CdNa₂SiSe₃S (Cm)
functional: hybrid DFT (HSE06)
calculated band gap: 2.85 eV

tantalum tungsten molybdenum phosphide (TaWMo₂P₄) (P3m1)
functional: hybrid DFT (HSE06)
average DOS within approximately ±0.4 eV of the Fermi level: 0.325 states/eV per atom

barium lanthanum oxide (BaLa₂O₄) (Cmcm)
functional: DFT (r2SCAN)
cell parameter a: 3.632 Å
unit cell dimension b: 12.04 Å
c-axis length: 11.79 Å

MnPt4Ni5 (P4/m)
functional: DFT (r2SCAN)
average DOS within approximately ±0.4 eV of the Fermi level: 0.890 states/eV per atom
DOS spin polarization near EF: -48.08 %
largest local spin magnetic moment μ_spin: 3.744 μ_B

PbB₂Se₄ (I422), (100) surface, 11.1 Å thin film
functional: DFT (LDA)
remark: doubtful: it includes the strain energy of another functional's geometry
γ_surf: 0.33 J m⁻²

VO2 (P-1), (100) surface, 9.2 Å film
functional: DFT-PBEsol
electron work function: 5.86 eV
experiment: VO2 (P21/c): work function 4.81 eV

In₈Te₃Se₄S (P3m1), bromine substituting for selenium (site 3 of 4), substituted fraction x = 1/12
functional: rVV10
remark: doubtful: the moment doesn't fit the electron count, so bands are partly filled on this k-mesh
net μ_spin per cell: 0.712 μ_B
largest local spin magnetic moment μ_spin: 0.064 μ_B

K4MnCl6 (Im-3m), I substituting for Cl, 1 in 18
functional: TM
net μ_spin per cell: 15 μ_B
largest local spin magnetic moment μ_spin: 4.465 μ_B

palladium sulfide (Pd₅S₂) (C2/c)
functional: N12
remark: doubtful: it includes the strain energy of another functional's geometry
formation energy per atom: -0.20 eV atom⁻¹

lanthanum niobium silicide (LaNbSi₃) (P6₃/mmc)
functional: SG4
average DOS within approximately ±0.2 eV of the Fermi level: 0.518 states/eV per atom

Zr4Rh4InGa3 (Imm2)
functional: PET-MAD-S 1.6 (machine-learned potential)
B0: 141 GPa

platinum vanadium telluride (PtV₂Te₆), neutral tellurium vacancy (next to 1 Pt and 2 V) in a sheet, cell size N_atoms = 27
functional: DFT (r2SCAN)
electron work function: 4.92 eV

Hf2Zr3Se10 (P-1), S substituting for Se (site 3 of 5), 1 in 20
functional: HSE06+D3(BJ)
calculated largest energy gap near the Fermi level: 1.083 eV
calculated energy gap between occupied and unoccupied states: 1.083 eV

ZrAu₂Al₂ intermetallic (P4/nmm), (100) surface, 4.1 Å thin film
functional: DFT (LDA)
calculated band gap: 0.00 eV

Cu4Ni2InSn (Imma)
functional: PET-OMat-S (machine-learned potential)
Voigt–Reuss–Hill shear modulus: 37.25 GPa
polycrystalline Young's modulus (Hill): 101.8 GPa
maximum phonon frequency at Γ (simulation cell): 228.6 cm^-1
ν_VRH: 0.366
polycrystalline P-wave velocity: 4.409 km/s
vt (polycrystal): 2.026 km/s

Cd2HgS3 (Cmc21), (100) surface, 18.6 Å film
functional: DFT (r2SCAN)
valence band maximum below the vacuum level: 6.02 eV

cadmium tin sulfide (Cd₄SnS₅) (I4/mmm), (100) surface, 7.7 Å thin film
functional: hybrid DFT (HSE06)
calculated band gap: 1.13 eV

TaWMo₃ intermetallic (I4mm), vanadium substituting for tungsten, substituted fraction x = 1/5
functional: r²SCAN+SOC
average DOS within approximately ±0.4 eV of the Fermi level: 0.407 states/eV per atom

PtCuAl intermetallic (F4̄3m)
functional: r²SCAN+SOC
atomic volume: 16.3 Å^3/atom

Zn₂TeSe (Pmc2₁)
functional: Stillinger-Weber (force field)
Voigt–Reuss–Hill shear modulus: 31.76 GPa
polycrystalline Young's modulus (Hill): 83.40 GPa
maximum phonon frequency at Γ (simulation cell): 317.3 cm^-1
ν_VRH: 0.313
polycrystalline P-wave velocity: 4.620 km/s
vt (polycrystal): 2.410 km/s

Mn₃Ni intermetallic (P6₃/mmc), (101̄0) surface, 12.8 Å thin film
functional: DFT (r2SCAN)
calculated band gap: 0.00 eV

Ta₄Mo₃ intermetallic (R3̄m), (0001) surface, 19.6 Å thin film
functional: hybrid DFT (HSE06)
electron work function: 3.70 eV

TaHf₃S₂Se₆ (P2/m)
functional: r²SCAN+SOC
remark: doubtful: it includes the strain energy of another functional's geometry
formation energy per atom: -1.43 eV atom⁻¹

Sc₃PTe (P2₁/m), selenium substituting for tellurium, substituted fraction x = 1/6
functional: DFT (r2SCAN)
cell parameter a: 6.403 Å
unit cell dimension b: 3.905 Å
c-axis length: 8.640 Å
average of the 8 shortest interatomic distances from the doping site: 2.986 Å
per-atom volume change ΔV/V0: -1.225 %

Al₃Zn₆AuAg₂La₁₂ (C2/m)
functional: PET-OMAD-S (machine-learned potential)
remark: doubtful: this method may have relaxed the cell to another structure than the given one
formation energy per atom: -0.41 eV atom⁻¹

nickel tin antimonide (NiSnSb₂) (P3m1), (112̄0) surface, 4.1 Å thin film
functional: mBEEF
remark: doubtful: it includes the strain energy of another functional's geometry
γ_surf: 0.36 J m⁻²

AgGa₃Al intermetallic (P6₃mc)
functional: SG4
remark: doubtful: it includes the strain energy of another functional's geometry
formation energy per atom: -0.03 eV atom⁻¹

cadmium mercury telluride (CdHg₅Te₆) (Pm), neutral antisite cadmium on the mercury sublattice (site 2 of 5), cell size N_atoms = 24
functional: rSCAN
calculated energy gap between occupied and unoccupied states: 0.000 eV

platinum monoboride (P3̄m1), (112̄0) surface, 9.2 Å thin film
functional: hybrid DFT (HSE06)
calculated band gap: 0.00 eV

cobalt nickel silver antimonide (Co₃NiAg₂Sb₈) (Cm)
functional: DFT-PBEsol
density: 8.540 g/cm3
⟨dNN⟩: 2.630 Å
cell parameter a: 18.07 Å
unit cell dimension b: 4.232 Å
c-axis length: 7.317 Å
lattice parameter β (conventional cell): 97.75 deg

platinum(IV) sulfide (P6₃mc), 2D sheet, 4-layer
functional: r²SCAN+D3(BJ)
remark: doubtful
valence band maximum below the vacuum level: 6.15 eV

ZnYPS (R3̄m)
functional: rVV10
formation energy per atom: -1.23 eV atom⁻¹